Computed values

At the PBEsol+SOC level, CoPtAl2 (P2_1, monoclinic) (remark: doubtful: it includes the strain energy of another functional's geometry) shows an energy relative to the composition-weighted average of PtAl and CoAl in their P213 forms of 22.70 meV per atom.